* chalcopyrite AlCuTe2: revPBE+D3(BJ) cell volume per atom 27 Å³ per atom
* NbTiGe2 [Amm2], biaxially strained by -0.75% in the (100) plane: PBE cell volume per atom 17 Å³ per atom